Task: estimate the MACE-MPA-0 (machine-learned potential) result for cubic KMo2S6 in Fd-3m.
Answer: minimum optical phonon frequency ω_min at the Γ point (imaginary modes negative) -112.0 cm^-1

Task: estimate the PET-OMAD-S+D3(BJ) (machine-learned potential) result for trigonal HfZrSn2S8 in P3m1.
Answer: minimum optical phonon frequency ω_min at the Γ point (imaginary modes negative) 20.00 cm^-1

Task: estimate the MACE-MPA-0 (machine-learned potential) result for NiAs-type PtSn in P63/mmc.
Answer: minimum optical phonon frequency ω_min at the Γ point (imaginary modes negative) 77.41 cm^-1

Q: What does PBEsol give for alpha-Ta2C in P-3m1 (+2.4% biaxial strain in the (0001) plane)?
A: The minimum optical phonon frequency ω_min at the Γ point (imaginary modes negative) is 122.0 cm^-1.

Q: What does PET-OMAD-S (machine-learned potential) give for InGaSb2 in P3m1?
A: The minimum optical phonon frequency ω_min at the Γ point (imaginary modes negative) is 34.09 cm^-1.

Q: What does PBE give for cubic perovskite BaZrO3 (at a pressure of 3 GPa)?
A: The minimum optical phonon frequency ω_min at the Γ point (imaginary modes negative) is 107.4 cm^-1.

Task: estimate the PBEsol result for LaIr5 in P6/mmm.
Answer: minimum optical phonon frequency ω_min at the Γ point (imaginary modes negative) 38.56 cm^-1

Q: What does r2SCAN give for CuAu-ordered Ga2SbAs in P-4m2 (biaxially strained by +1.6% in the (100) plane)?
A: The minimum optical phonon frequency ω_min at the Γ point (imaginary modes negative) is 74.59 cm^-1.

Q: What does PBE give for MgCuNF in P3m1?
A: The minimum optical phonon frequency ω_min at the Γ point (imaginary modes negative) is -80.89 cm^-1.

Task: estimate the PBE+D3(BJ) result for 1T-TiSe2 (biaxially strained by +1% in the (0001) plane).
Answer: minimum optical phonon frequency ω_min at the Γ point (imaginary modes negative) 140.3 cm^-1

Task: estimate the r2SCAN+rVV10 result for AlGaN2 in P3m1.
Answer: minimum optical phonon frequency ω_min at the Γ point (imaginary modes negative) 190.2 cm^-1

Task: estimate the PET-OMAD-S (machine-learned potential) result for trigonal Cd2SeTe in P3m1 (at a pressure of 2 GPa).
Answer: minimum optical phonon frequency ω_min at the Γ point (imaginary modes negative) 24.15 cm^-1

Task: estimate the PET-OMat-S+D3(BJ) (machine-learned potential) result for hexagonal WMoS4 in P-6m2 (biaxially strained by -2% in the (0001) plane).
Answer: minimum optical phonon frequency ω_min at the Γ point (imaginary modes negative) 24.64 cm^-1

Q: What does PBEsol give for nitratine (NaNO3) in R-3c?
A: The minimum optical phonon frequency ω_min at the Γ point (imaginary modes negative) is 67.99 cm^-1, the direction-averaged optical dielectric constant is 2.281, the orientationally averaged refractive index in the long-wavelength limit is 1.510 and the signed birefringence (nε − nω) is -0.231.
In the lab, it shows a refractive index of 1.5 (nitratine, at 589 nm, mean refractive index) and a size of the birefringence of 0.251 (soda-niter, single crystal, at 589 nm).

Q: What does PBEsol give for rhombohedral MgZnO2 in R-3m?
A: The minimum optical phonon frequency ω_min at the Γ point (imaginary modes negative) is 164.7 cm^-1 and the direction-averaged optical dielectric constant is 4.030.

Q: What does MACE-MPA-0 (machine-learned potential) give for rhombohedral Al4NPAs2 in R3m?
A: The minimum optical phonon frequency ω_min at the Γ point (imaginary modes negative) is 61.35 cm^-1.

Q: What does PET-MAD-S 1.6 (machine-learned potential) give for orthorhombic BeZn2S2Se in Imm2?
A: The minimum optical phonon frequency ω_min at the Γ point (imaginary modes negative) is 97.06 cm^-1.

Q: What does r2SCAN give for trigonal YScInN3 in P3m1?
A: The minimum optical phonon frequency ω_min at the Γ point (imaginary modes negative) is 106.4 cm^-1.

Q: What does PET-OMat-S (machine-learned potential) give for orthorhombic W2MoSi6 in C222 (biaxially strained by -1% in the (001) plane)?
A: The minimum optical phonon frequency ω_min at the Γ point (imaginary modes negative) is 143.1 cm^-1.

Q: What does PET-OMat-S (machine-learned potential) give for a 2D sheet of GeSSe (ε_biax = +3% in plane)?
A: The minimum optical phonon frequency ω_min at the Γ point (imaginary modes negative) is 125.7 cm^-1.

Task: estimate the EDIP (force field) result for Si in Ia-3 (-1.5% biaxial strain in the (001) plane).
Answer: minimum optical phonon frequency ω_min at the Γ point (imaginary modes negative) 66.38 cm^-1

Task: estimate the MACE-MPA-0 (machine-learned potential) result for tetragonal LuSi2TaO8 in I-4m2.
Answer: minimum optical phonon frequency ω_min at the Γ point (imaginary modes negative) 137.1 cm^-1

Task: estimate the PBEsol result for Pb3S2Se in P-3m1 (+0.75% uniaxial strain along [0001]).
Answer: minimum optical phonon frequency ω_min at the Γ point (imaginary modes negative) 46.11 cm^-1

Task: estimate the MACE-MPA-0 (machine-learned potential) result for TiCSi2O8 in C2.
Answer: minimum optical phonon frequency ω_min at the Γ point (imaginary modes negative) 72.71 cm^-1